## amorphous Ga2O3, Ga atom (bonded to 4 O; 3.89 Å from the defect) at an O vacancy with one H 2.6 Å away (charge -1; as H on metal; the missing O was bonded to 4 Ga; the metals nearest to the vacant site are Ga at 1.5 Å, Ga at 1.8 Å, Ga at 2.3 Å, Ga at 2.3 Å and Ga at 3.3 Å)
DFT (r2SCAN) results
remark: such values missed their lab check; a learned potential made the glass; metals trap two of the electrons
NQCC C_Q for Ga-71: 13.7 MHz
quadrupolar asymmetry parameter η_Q: 0.58